Simulation summary

Calculations on K on Ti's site in amorphous TiB2 (mean over sites) with PBEsol on r²SCAN geometries (remark: not checked against measurements; a learned potential made the glass; sites were chosen for an easy hop of the host's atom) yield an energy barrier for hopping into an adjacent Ti vacancy of 0.63 eV. Calculations on Pd on Ti's site in amorphous TiB2 (mean over sites) with PBEsol on r²SCAN geometries (remark: not checked against measurements; a learned potential made the glass; some hops end in hardly any well; sites were chosen for an easy hop of the host's atom) yield an energy barrier for hopping into an adjacent Ti vacancy of 0.93 eV. Calculations on P substituting for Ti in amorphous Ti₄₇N₃₃O₂₀ (mean over sites) with RPBE on r²SCAN geometries (remark: not checked against measurements; a learned potential made the glass; sites were chosen for an easy hop of the host's atom) yield an energy barrier for hopping into an adjacent Ti vacancy of 0.86 eV.